{"compound": "K3As", "space_group": "P63/mmc", "method": "strained cells' levels (r2SCAN, without spin-orbit coupling)", "electron deformation potential [eV]": 0.5}
{"compound": "chalcopyrite BeSiP2", "method": "TASK", "computed band gap [eV]": 1.8}
{"compound": "KC2O2N5", "space_group": "P2_1/c, monoclinic", "method": "r²SCAN", "remark": "without LO-TO splitting", "highest optical phonon frequency at Γ [cm^-1]": 1642}
{"compound": "ordered Mg1.5Zn0.5Au(10-11) surface", "space_group": "P-3m1, trigonal", "method": "r²SCAN", "work function Φ [eV]": 3.8}
{"compound": "Pt3Ce3Sb4", "space_group": "I-43d, cubic", "method": "HSE", "computed band gap [eV]": 0.8, "measured": "band gap = 0.08 eV"}
{"compound": "bcc bismuth", "method": "r2SCAN+rVV10", "mass density [g/cm3]": 11.32, "formation energy with respect to competing phases [meV per atom]": 189, "cohesive energy [eV atom⁻¹]": 2.34, "density of states at the Fermi energy [per eV per atom]": 0.62, "measured": "Bi (R-3m): density = 9.808 g/cm³ (298 K); Bi (rhombohedral, R-3m): cohesive energy = 2.18 eV per atom"}
{"compound": "BaB2S4", "space_group": "Cc", "method": "r2SCANh", "high-frequency dielectric constant ε_∞": 4.40, "frequency of the softest optical mode at the Brillouin-zone center [cm^-1]": 63, "max. Gamma-point phonon frequency (incl. LO/TO splitting) [cm^-1]": 928}
{"compound": "HfOs", "space_group": "Pm-3m", "system": "(110) surface", "method": "r²SCAN", "work function Φ [eV]": 4.5}
{"compound": "Ag2GeTeO6", "space_group": "R3, rhombohedral", "method": "r²SCAN", "mass density [g/cm3]": 6.60, "formation energy with respect to competing phases [meV per atom]": -7, "cohesive energy [eV atom⁻¹]": 3.92}
{"compound": "SrKN4", "space_group": "C2/m, monoclinic", "method": "r2SCAN+rVV10", "mass density [g/cm3]": 3.09, "formation energy with respect to competing phases [meV per atom]": 25, "cohesive energy [eV atom⁻¹]": 4.15, "density of states at the Fermi energy [per eV per atom]": 0.23}
{"compound": "ZnLa2Sb4", "space_group": "P-4m2, tetragonal", "method": "Ziman's formula (on r2SCAN's electron-phonon coupling, with PBEsol's spin-orbit correction)", "phonon-limited (1/ρ)(dρ/dT) at T = 300 K [% per K]": 0.344}
{"compound": "Hg2MgTe3", "space_group": "Cc, monoclinic", "method": "r2SCAN+rVV10", "V/N [Å³/atom]": 34}
{"compound": "Ti3CrTe6", "space_group": "C2/m, monoclinic", "method": "r²SCAN", "modulus of elasticity in shear [GPa]": 25, "modulus of elasticity in tension [GPa]": 62}
{"compound": "Nb5Sb4", "space_group": "I4/m, tetragonal", "method": "r²SCAN", "bulk elastic modulus [GPa]": 100}
{"compound": "TiSc4N5", "space_group": "I4/m, tetragonal", "system": "wavelength: 555, thickness: 200", "method": "GGA-PBEsol", "minimum ħω_p over polarizations [eV]": 4.06, "ratio of the second-largest to the largest principal plasma energy": 0.94, "photon-energy span of the optically clear window above the lowest-lying plasmon mode [eV]": 0.30, "reflectivity R(λ = 555 nm) [%]": 28, "plasmonic quality factor −ε_1/ε_2 at 555 nm": 0.00, "L* value": 60.3}
{"compound": "V3Cu4BaLiO13", "space_group": "P2_1/m, monoclinic", "method": "r2SCAN+U", "maximum magnetic moment on an individual atom [Bohr magnetons]": 0.70, "spontaneous magnetization [T]": 0.00, "min(E_non-FM) − E_FM [meV per magnetic atom]": -9}
{"compound": "Te4O9", "space_group": "R-3, rhombohedral", "method": "r2SCAN+rVV10", "largest principal value of the lattice thermal conductivity tensor at 300 K from r²SCAN with van der Waals interactions [W/(m·K)]": 3.6}
{"compound": "Y3AlC", "space_group": "Pm-3m", "method": "r2SCAN, at 300 K with vibrations", "phonon-corrected volume V at 300 K from the r2SCAN meta-GGA [Å³/atom]": 23.54}
{"compound": "ordered Bi2Te1.5Se1.5", "space_group": "R3m, rhombohedral", "method": "HSE06+D3", "V/N [Å³/atom]": 30}
{"compound": "LiCa3Ni", "space_group": "P21/m", "method": "r²SCAN", "r2SCAN λ⟨ω²⟩ with spin-orbit correction where applied [meV²]": 62, "logarithmic average phonon frequency ω_log [meV]": 13.7}
{"compound": "iron phosphate (FePO4)", "space_group": "Cmcm, orthorhombic", "method": "HSE06 with independent particles", "constringence from HSE06 hybrid-functional bands": 18.0, "ion-clamped IPA dielectric constant computed on HSE06 bands": 3.45, "α at 193 nm based on the HSE06 electronic structure [per μm]": 29.91}
{"compound": "Zn5Te4Se", "space_group": "R3m", "method": "r²SCAN", "mass density [g/cm3]": 5.55, "formation energy with respect to competing phases [meV per atom]": 18, "cohesive energy [eV atom⁻¹]": 2.50}
{"compound": "ZrHfSb", "space_group": "Pnma, orthorhombic", "method": "r²SCAN", "mass density [g/cm3]": 9.72, "formation energy with respect to competing phases [meV per atom]": 3, "cohesive energy [eV atom⁻¹]": 5.51, "density of states at the Fermi energy [per eV per atom]": 0.75}
{"compound": "α-Bi2O5Se", "space_group": "Aem2, orthorhombic", "method": "r²SCAN", "formation energy [eV atom⁻¹]": -1.2, "measured": "formation enthalpy = -884.5 kJ/mol, or -1.146 eV/atom (polycrystal, 298.15 K, decomposition equilibrium)"}